First-principles data

Task: estimate the MACE-MPA-0 (machine-learned potential) result for the Ge_C defect in α-Nb2C in Pnma (on 1 of 8 sublattice sites).
Answer: ΔE_sub 3.2 eV

Q: What does r2SCAN-L give for rhombohedral Mo3 V2 in R-3m (remark: doubtful: it includes the strain energy of another functional's geometry)?
A: The formation energy per atom is -0.1 eV atom⁻¹.

Q: What does r2SCAN meta-GGA give for the La_Ba defect in trigonal ordered Ba0.5Sr0.5PtGa in P-3m1 (on 1 of 4 sublattice sites)?
A: The DOS within ~0.4 eV of EF is 0.642 states/eV per atom.

Q: What does r2SCAN meta-GGA give for the Al_Ag⁰ defect (site 3 of 4) in triclinic Ag4 Al7 in P1 (periodic cell with 33 atoms)?
A: The DOS within ~0.4 eV of EF is 0.296 states/eV per atom.

Task: estimate the r2SCAN meta-GGA result for tetragonal Mg2 Nb3 Zn1 in P4/mmm.
Answer: DOS within ~0.4 eV of EF 0.654 states/eV per atom

Task: estimate the r2SCAN meta-GGA result for PdAu4InSn2 in Pm.
Answer: DOS within ~0.4 eV of EF 0.311 states/eV per atom

Task: estimate the SG4 result for tetragonal Ba2 O1 S3 Sr2 in I4/mmm (remark: doubtful).
Answer: mh* (harmonic average over directions) 1.060 mₑ

Task: estimate the rVV10 result for the H_i⁰ defect in monoclinic Ca1 O4 Sb2 in C2/m (28-site supercell, all Δμ = 0 relative to the elemental phases) (remark: doubtful: the cell isn't fully relaxed).
Answer: defect formation energy 1.2 eV

Q: What does r2SCAN meta-GGA give for tetragonal ordered W0.75Mo0.25 in P4/nmm?
A: The DOS within ~0.2 eV of EF is 0.454 states/eV per atom.

Task: estimate the r2SCAN meta-GGA result for the V_Ir⁰ defect (next to 4 Ir and 6 Si) in monoclinic Ir3 Ni4 Pt1 Si8 in Pm (periodic cell with 32 atoms).
Answer: average displacement of first-nearest-neighbor atoms away from the defect site -0.080 Å and largest atomic shift in the host crystal 0.168 Å

Q: What does r2SCAN meta-GGA give for a neutral V vacancy (next to 8 V) in V3Al in Fm-3m (32-atom cell, V-rich)?
A: The defect formation energy is 1.7 eV.

Q: What does r2SCAN+rVV10 give for monoclinic Fe8 Mg1 Ta3 in Cm?
A: The DOS within ~0.4 eV of EF is 0.653 states/eV per atom, the spin polarization around the Fermi energy is 9.44 % and the maximum spin magnetic moment on a single atom is 2.449 μ_B.